First-principles data

Formula, System, Functional, Remark, Mean number of cations bound to NH2, Mean bond length of NH2 [Å], Mean Bader charge of NH2 [e], Nearest-neighbor N–N distance [Å], Minimum N–oxygen vacancy separation [Å], Mean bond-vector change far from the dopant atoms [Å]
unsupported (101) nanosheet comprising 6 cationic layers of t-ZrO₂ (P42/nmc), "indexed on a 3.6 × 3.6 × 5.2 Å cell, with 2 H2O taken up on each face, doped with 2 N for O and 1 O vacancy per 45 Å² cell, dopants in the outermost cation layer", r2SCAN+rVV10, not checked against measurements, 1.5, 2.21, -0.61, 3.01, 2.13, 0.02